Computed values

When CdSnAsSb (#160) is calculated with OFR2, the atomic volume is 30.9 Å³ per atom.